According to DFT-PBE, rhombohedral indium chromium oxide (InCrO₃) (R3c) has a lattice constant a of 5.306 Å, a lattice constant c of 13.86 Å, a density of 6.335 g/cm³ and a mean distance to the nearest neighbour of 2.019 Å.
According to MEAM (force field), L12 MnNi₃ (-2.25% equibiaxial strain in (001), other strain components zero) has an energy relative to the unstrained cell of 14.55 meV/atom and a mean in-plane stress, positive in tension of -9.709 GPa.